Calculated properties

We ran optB88-vdW//rev-vdW-DF2 on the reaction CCHCHCHCC* → CCHCCHCC* + H* on Ru(10-15) (remark: the same calculation in rev-vdW-DF2 missed its lab check; the barrier may be far too high, as the path may not begin at the reactant's lowest pose) and found that its Ea from the adsorbed reactant is 1.67 eV.
We ran optB88-vdW//rev-vdW-DF2 on the dissociation of adsorbed AlH(Me-amd) into adsorbed AlH and adsorbed Me-amd on Al/Rh-terminated RhAl(110) (Me-amd: N,N'-dimethylacetamidinate) (remark: this method puts whole depositions too far uphill) and found that its ΔE of reaction with adsorbates at infinite separation is 0.93 eV.
When a Zn atom (bonded to 4 O; 3.39 Å from the defect) at an O vacancy (charge 0; the missing O was bonded to 3 Ga; nearest metals Ga at 1.5 Å, Ga at 1.7 Å, Ga at 2.6 Å, Ga at 3.4 Å and Zn at 3.4 Å) in a-In–Ga–Zn–O with cation ratio In:Ga:Zn = 1:2:1 is calculated with LAK on r2SCAN geometries (remark: such values missed their lab check; a learned potential made the glass; the sign means little, as η is near 1), the ⁶⁷Zn quadrupolar coupling constant C_Q is 24.5 MHz.
When interstitial Mg in Zn2SnO4 (space group P4122) is calculated with r2SCAN (remark: the guest may have taken a host atom's site), the Mg–O nearest-neighbour bond length for charge +2 is 2.03 angstrom.
When an orthorhombic (Pca2_1) Hf₀.₅Zr₀.₅O₂(111) ferroelectric capacitor with W-terminated WN(0001) electrodes at zero bias (6 cation layers thick, ordered alloy, NiAs-type WN strained to match the film, abrupt interfaces, single domain, polarization relative to cubic fluorite) is calculated with LDA on r2SCAN+rVV10 geometries (remark: the same calculation in HSE06 missed its lab check), the electron injection barrier at the electrode from which the polarization points away is 1.09 eV, the conduction-band offset from the electrode Fermi level (P toward the interface) is 1.66 eV, the hole barrier height for polarization directed away from the interface is 2.86 eV and the Schottky barrier for holes ΦBp (P toward the contact) is 2.29 eV.
We ran HSE06 (relaxed in HSE06) on interstitial Cl in amorphous In-Ga-O with an In/Ga atomic ratio of 1/5 (site with chloride when q = -1, Cl–Ga and Cl–In bond lengths 2.51 and 2.64 Å respectively, n-type limit with EF at the CBM, vs. 1/2 Cl₂) (remark: a learned potential made the glass; not checked against measurements; one site in one model) and found that its energy required to form the defect in charge state -1 is -0.63 eV.
When one NH3 molecule in silicon oxycarbide (amorphous, 9 at% C, 0 at% H, model formula Si₄₂C₁₀O₆₄) (at one supercell's bottleneck, ringed by 9 Si and 9 O atoms and centred 2.38 Å from the nearest atom of the empty host, with a closest H–O contact of 2.22 Å) is calculated with r2SCAN on r2SCAN+rVV10 geometries (remark: not checked against measurements; the glass is a bond-switching model; for the intact gas, which may also react with the glass), the activation energy for permeation, from the gas phase to the top of the easiest path through the glass is 0.47 eV and the bottleneck energy of the easiest diffusion path through the glass, relative to the most stable site is 1.55 eV.
We ran transition-state theory on HSE06-D3(BJ)//r2SCAN+rVV10 on dicarbonyl(methylcyclopentadienyl)(nitrosyl)molybdenum adsorbed on a full inhibitor layer of acetic acid (bound by AcOH + NH2* → C2H3O2* + NH3; 4.3 per nm²) on amorphous Si₃N₄ film surface with NH₂ and NH site densities of 4.3 and 4.3 nm⁻², respectively (cell footprint 1.16 nm²) (remark: not checked against measurements; one patch of a glass that a learned potential made; the slab has a lower form; with estimated vibrations) and found that its Arrhenius activation energy of molecular desorption at 250 °C is 0.76 eV, its log10 of the rate constant for non-dissociative desorption in s⁻¹ at 150 °C is 8.8, its log10 of the rate constant for non-dissociative desorption in s⁻¹ at 250 °C is 10.6 and its log10 of the rate constant for non-dissociative desorption in s⁻¹ at 350 °C is 11.7.
We ran transition-state theory on RPBE with r2SCAN+rVV10's prefactor on a single W adatom on one layer of pseudomorphic Au on W(110) (remark: not checked against measurements; the adatom is metastable, as it's lower once it enters or rearranges the surface; functionals disagree on its spin; the added element's arrangement is assumed; the prefactor is assumed, and may be tenfold off; only a scale, as the barrier is under 3 kT) and found that its surface exchange rate per path for the adatom at 250 °C is 1.1e+11 s⁻¹ and its surface exchange rate per path for the adatom at 400 °C is 2.2e+11 s⁻¹.
When tetrakis(tert-butoxo)hafnium adsorbed on amorphous TiO2 with 4.1 OH per nm² (1.46 nm² cell) is calculated with transition-state theory on r2SCAN+rVV10 (remark: not checked against measurements; crowded by its periodic images; one patch of a glass that a learned potential made), the Arrhenius activation energy of molecular desorption at 250 °C is 2.35 eV, the log10 of the frequency factor for molecular desorption in s⁻¹ at 250 °C is 21.9, the log10 of the rate constant for non-dissociative desorption in s⁻¹ at 150 °C is -6.1, the log10 of the rate constant for non-dissociative desorption in s⁻¹ at 250 °C is -0.7, the log10 of the rate constant for non-dissociative desorption in s⁻¹ at 350 °C is 2.9 and the log10 of the rate constant for non-dissociative desorption in s⁻¹ at 450 °C is 5.5.
We ran LAK on r2SCAN geometries on an In atom (bonded to 5 O; 3.04 Å from the defect) at interstitial H (charge +1; as a hydroxyl; nearest metals Ga at 2.3 Å, In at 2.7 Å, In at 2.8 Å, Ga at 2.8 Å and In at 3.0 Å) in amorphous-phase InGaZnO₄ (remark: such values missed their lab check, which had only other elements; a learned potential made the glass) and found that its ¹¹⁵In NMR quadrupolar coupling parameter C_Q is 277 MHz.
When the first transition state in the aqueous cleavage of the Si-C bond of Si(OSiH3)3-CH3 (a cluster model of a low-k organosilicate) by OH⁻ with N(CH3)4⁺ (3 further explicit waters, etchant at 1 mol/L, its parts already together, associative path; at this point: Si-O forms) is calculated with ωB97M-V/SMD//B3LYP-D4, the bond order (Wiberg) of the Si–C linkage to the departing fragment is 0.81, the charge of the central Si in Knizia's intrinsic atomic orbital scheme is 1.78 e, the IAO atomic charge on the departing C atom is -0.90 e and the WBI of the forming Si–O bond is 0.17.
We ran harmonic transition-state theory on optB88-vdW//rev-vdW-DF2 on the reaction Ir(CO)* → Ir* + CO* on Ir(111) precovered with 5.8 CO per nm² (1.03 nm² of surface per periodic cell) (remark: the same calculation in rev-vdW-DF2 missed its lab check on clean surfaces' barriers; may be too fast, as any rise to the separated fragments isn't counted) and found that its decadic logarithm of the forward rate coefficient in s⁻¹ at 200 °C is 3.1, its decadic logarithm of the forward rate coefficient in s⁻¹ at 300 °C is 4.7 and its decadic logarithm of the forward rate coefficient in s⁻¹ at 400 °C is 5.8.
When interstitial C at the Σ3 (112)[1-10] symmetric tilt grain boundary in CsCl-type NiAl (1.24 solute atoms per nm²) is calculated with RPBE (remark: not checked against measurements), the segregation energy at the most favorable site relative to the corresponding bulk NiAl site, negative if segregating is -1.00 eV.
We ran LAK ΔSCF on r2SCAN geometries on an O atom (neighbours Zn at 1.91 Å (which has 4 O), Zn at 1.97 Å (4 O), Zn at 2.07 Å (4 O), In at 2.20 Å (5 O); 2.55 Å from the defect) at interstitial H (charge -1; as H on metal; nearest metals Zn at 1.7 Å, In at 1.8 Å, Zn at 2.5 Å, In at 2.8 Å and Zn at 3.3 Å) in amorphous In-Zn mixed oxide with a molar In-to-Zn ratio of 1:1 (remark: not checked against measurements; a learned potential made the glass; usually not the lowest form at this charge; without the cell's charged background, about 0.2 eV higher per unit of positive charge) and found that its O 1s chemical shift in binding energy, referenced to the average of all O sites in the defect-free film is -0.19 eV.
When the nitrogen-vacancy pair (NO–VO) in cubic Sc₂O₃ (charge -1, atom: N with 4 Sc at 2.05 to 2.10 Å, part of the defect) is calculated with PBEsol ΔSCF on r2SCAN geometries (remark: such values missed their lab check), the N 1s binding energy minus that of nitrogen substituting for oxygen in charge state -1 is 0.02 eV.
When the etch step PF3(g) → F (on 1 Ge) + PF2 (on 1 Ge) (PF3 breaking its P-F bond) on bare Ge(100), with buckled dimers (p(2×2)) (1.28 nm² cell) is calculated with transition-state theory on RPBE//r2SCAN+rVV10 (remark: not checked against measurements; a higher saddle may lie on the way), the decadic logarithm of the barrier-crossing frequency per vacant site in s⁻¹ from the gas at 1 Torr and 25 °C is -8.9, the decadic logarithm of the barrier-crossing frequency per vacant site in s⁻¹ from the gas at 1 Torr and 250 °C is -4.4 and the decadic logarithm of the barrier-crossing frequency per vacant site in s⁻¹ from the gas at 1 Torr and 600 °C is -1.8.
When dissociative electron attachment to gas-phase CF₃CH₂CF₃ yielding CF₃CH₂CF₂⁻ + F (parent molecule: 1,1,1,3,3,3-hexafluoropropane) is calculated with B2GP-PLYP-D3(BJ)//ωB97X-D3(BJ) (remark: not checked against measurements), the 0 K thermochemical limit for the reaction is 3.99 eV.
When the reaction F* + H* → HF(g) (recombinative desorption) at an atom of a step's edge and the lower terrace's nearest (Si-F and C-H) on otherwise hydrogen-terminated 4H-SiC(000-1) surface with steps one bilayer high (cell cross-section 2.62 nm² parallel to the surface) is calculated with HSE06-D3(BJ)//r2SCAN+rVV10 (remark: r2SCAN+rVV10 missed its lab check on barriers; a state with two lone dangling bonds may have a lower, spin-polarized form; the saddle may be that of another motion), the Ea is 4.77 eV, the activation energy of the reverse reaction starting from the adsorbed products is 0.02 eV and the overall activation energy, largest rise from any state to a later one, with desorption included is 5.11 eV.
We ran rev-vdW-DF2 on the decomposition of adsorbed SiHCl to adsorbed SiH and adsorbed Cl on silicon-terminated HfSi(210) (indexed with b < c < a) and found that its d(Si–Cl) at the transition state for the bond being cleaved is 2.74 angstrom, its modulus of the imaginary harmonic frequency of the transition structure on a rigid slab is 50 cm⁻¹, its Q_ads^TS (Bader, net) is -0.83 e and its zero-point vibrational energy correction to the forward reaction barrier is -0.01 eV.
When the gas-phase reaction ZnH(OMe) → ZnH + OMe is calculated with a collision-limit estimate on ωB97M(2)//PBE0-D3(BJ) (remark: not checked against measurements), the log10 k∞ (s⁻¹), upper bound, 200 °C is -23.2, the log10 k∞ (s⁻¹), upper bound, 300 °C is -16.1 and the log10 k∞ (s⁻¹), upper bound, 400 °C is -11.2.
We ran r2SCAN+rVV10 on the etch step (*Si)GeF3 + HF(g) → *SiH + GeF4(g) (HF breaking the last Ge-Si back bond; once the site has reacted with 2 F2; Ge in place of the reacting Si atom) on Si(100)-(2×1) passivated with one F per dimer atom (two per dimer) (simulation cell with a 1.18 nm² cross-section parallel to the surface) (remark: this method missed its lab check on barriers) and found that its energy barrier from the adsorbed state is 2.07 eV, its energy of the TS referenced to the separated reactants is 1.64 eV, its Ea,rev (from the adsorbed products) is 2.05 eV and its overall energy barrier, desorption included (largest energy rise from any state to any later state) is 2.07 eV.
We ran r2SCAN on the carbon-vacancy pair (CAl–VO) in sapphire (Al₂O₃) (charge +3, C1 symmetry, local vibrational mode: the highest of 3) and found that its KE(defect C)/KE(mode) is 0.74, its mode kinetic energy fraction on O at 1.29 Å from the defect C atom (higher value of 2 such neighbors) is 0.15, its fraction of the mode's kinetic energy on an O atom 1.29 Å from the defect's C (smaller fraction of 2 such atoms) is 0.07 and its angle between the c axis and the displacement of the defect C atom is 88 degrees.
When bis(cyclopentadienyl)cobalt adsorbed on a full inhibitor layer of (dimethylamino)trimethylsilane (bound by SiMe3(NMe2) → SiC5H14N* + ½ H2; 2.0 per nm²) on bare cobalt(0001) (cell footprint 1.47 nm²) is calculated with r2SCAN+rVV10, the smallest adsorbate–inhibitor H–H separation is 2.26 angstrom, the Δz of the precursor's Co from the undisturbed layer's top heavy atom, positive above it is 0.9 angstrom and the net molecular charge in the adsorbed state (Bader partitioning) is 0.03 e.
When an unsupported w-AlN(11-20) film (P6_3mc, 16 cation layers) (clean surface) is calculated with r2SCAN+rVV10 (remark: not checked against measurements), the average cation Bader charge in cation layer 1 from the surface (averaged over both surfaces) is 2.35 e, the average cation Bader charge in cation layer 2 from the surface (averaged over both surfaces) is 2.42 e, the average cation Bader charge in cation layer 3 from the surface (averaged over both surfaces) is 2.41 e, the average cation Bader charge in cation layer 4 from the surface (averaged over both surfaces) is 2.42 e, the average cation Bader charge in cation layer 5 from the surface (averaged over both surfaces) is 2.42 e and the average cation Bader charge in cation layer 6 from the surface (averaged over both surfaces) is 2.42 e.
When the cleavage of the Ge–O bond in GeH₃-OH by aqueous HF₂⁻ (3 additional explicit water molecules, 1 M etchant, associative mechanism) is calculated with r2SCAN-D4/SMD//B3LYP-D4 (remark: this method missed its lab check; rough, as its top isn't a saddle), the largest free energy barrier at 25 °C measured from the reactants or any preceding minimum is 55.6 kJ/mol and the per-bond log10 TST rate (rate in s⁻¹) for 1 M etchant at T = 25 °C is 3.1.
We ran r2SCAN+rVV10//rev-vdW-DF2 on the reaction Mo(CH2CHCH2)Cp(CO)2* → MoCp(CO)2* + CH2CHCH2* on Mo(321) (remark: this method puts whole depositions too far uphill) and found that its ΔE of reaction with adsorbates at infinite separation is -1.23 eV.
When a vacancy on O's site in beta-Ga2O3 (space group C2/m) (threefold (two tetrahedral Ga neighbors) O site, neutral, 1e20 defects/cm³, 300 K, relaxation-time approximation) is calculated with PBEsol (partly with r2SCAN force constants) + T-matrix and Boltzmann transport (remark: the same calculation in r2SCAN missed its lab check; a lower structure may have been missed; this charge state may not be the stable one), the 50% accumulation frequency of the lattice thermal conductivity is 2.1 THz and the phonon mean-free-path threshold below which 50% of heat conduction occurs is 75 nm.
We ran a collision-limit estimate on CCSD(T)//PBE0-D3(BJ) on the gas-phase reaction FeCpH(CO)2 → FeH(CO)2 + Cp (remark: not checked against measurements; a ground state's spin is unsure; a large T1 diagnostic) and found that its log10 k∞ (s⁻¹), upper bound, 200 °C is -31.2, its log10 k∞ (s⁻¹), upper bound, 300 °C is -21.7 and its log10 k∞ (s⁻¹), upper bound, 400 °C is -15.1.
When a tantalum interstitial (Taᵢ) in tetragonal HfO₂ is calculated with r2SCAN with HSE06 band edges (remark: a lower state may be missing; an unsure finite-size correction), the zero-phonon line (ZPL) for hole capture at q = +3 is 3.56 eV, the lattice reorganization energy λ (h⁺ capture, initial q = +3) is 0.72 eV, the mean energy of the phonons coupled to hole capture by a centre of charge +3 is 60 meV, the S (Huang–Rhys, lower bound) for h⁺ capture at q = +3 is 11.9, the classical activation barrier to radiationless hole capture at a centre of charge +3 is 2.82 eV and the PL FWHM (300 K, hole capture, initial charge +3) is 0.54 eV.
We ran transition-state theory on rev-vdW-DF2//r2SCAN+rVV10 (no better than guessing on published processes) on the initial uptake of Si2H6 with no inhibitor on Si(100)-(2×1), with one H on each dimer atom versus amorphous SiO2 with 4.1 OH per nm² (precursor at 10 Pa) (remark: this method missed its lab check on sticking probabilities; first steps on ideal surfaces, not a film's selectivity; one patch of a glass that a learned potential made; the slab has a lower form; this approach missed its lab check on selectivity) and found that its log10(uptake rate on H-terminated Si / uptake rate on SiO₂) at 400 °C is -4.7, its log10(uptake rate on H-terminated Si / uptake rate on SiO₂) at 500 °C is -3.9 and its log10(uptake rate on H-terminated Si / uptake rate on SiO₂) at 600 °C is -3.4.
We ran B2GP-PLYP-D3(BJ)//ωB97X-D3(BJ) on the gas-phase dissociative ionization e⁻ + Si(SiCl3)Cl → Si(SiCl3)⁺ (rearranged) + Cl + 2 e⁻ (remark: not checked against measurements) and found that its 0 K thermochemical limit for the reaction is 11.51 eV.